barringerite (Fe$_2$P) by r2SCAN meta-GGA → Fe–P nearest-neighbor distance 2.18 angstrom
BaSm$_2$O$_4$ (Pnma, #62) by r2SCAN meta-GGA → Sm–O nearest-neighbor distance 2.30 angstrom, Ba–O nearest-neighbor distance 2.75 angstrom
Ho$_3$GaS$_6$ (Cmc2$_1$, #36) by r2SCAN meta-GGA → Ga–S nearest-neighbor distance 2.26 angstrom, Ho–S nearest-neighbor distance 2.66 angstrom
ScSiTe$_3$ (P-31m, #162) by r²SCAN+rVV10 → closest Si–Si contact distance 2.29 angstrom, Si–Te nearest-neighbor distance 2.51 angstrom, Sc–Te nearest-neighbor distance 2.96 angstrom